Na2TaNbO6 (No. 225) by MACE-MPA-0 (machine-learned potential) → bulk modulus 183 GPa